{"compound": "B4Mo3V", "space_group": "Pm, no. 6", "method": "LDA", "remark": "doubtful: it includes the strain energy of another functional's geometry", "energy of mixing from VB and MoB in the Pnma structure [meV/atom]": -11.06}